Simulation summary

At the PBE level, a Ge dopant on an In site in trigonal InGaAlP₃ (P3m1) (1 in 4) shows a lattice parameter a of 3.989 Å, a lattice constant c of 9.737 Å, an average bond length at the dopant site (4 nearest neighbors) of 2.409 Å and a relative change in volume per atom of -1.229 %.